PBE gives a sheet of MoSeTe (+2.4% uniaxial strain in its plane, at right angles to a shortest lattice vector, other dimensions held) a CBM depth below vacuum of 4.00 eV.
r2SCAN+D3(BJ) gives a freestanding sheet of InGa5Te6 (+1.2% in-plane biaxial strain) a CBM depth below vacuum of 3.59 eV.
HSE06 predicts that a sheet of SbBiSe2Te (remark: doubtful) has a CBM depth below vacuum of 4.17 eV.
r2SCAN gives a freestanding sheet of SnPtSe4 a CBM depth below vacuum of 4.75 eV.
PBE0 predicts that a freestanding sheet of GaS (+2.4% in-plane biaxial strain) has a CBM depth below vacuum of 3.80 eV.
PBE gives a sheet of P2Te2S a CBM depth below vacuum of 3.83 eV.
HSE06 gives a freestanding sheet of InBiPF (remark: doubtful) a CBM depth below vacuum of 4.27 eV.
HSE06@PBE gives a freestanding sheet of Ga2NCl a CBM depth below vacuum of 3.23 eV.